Calculated properties

Calculations on CuPdO2 (space group I41/amd, No. 141) with r2SCAN+U yield a shear modulus of elasticity of 33 GPa and a Young's modulus of 94 GPa. Calculations on LuCr2Mo5O12 (space group R3, No. 146) with r2SCAN+U yield a shear modulus of elasticity of 74 GPa and a Young's modulus of 197 GPa.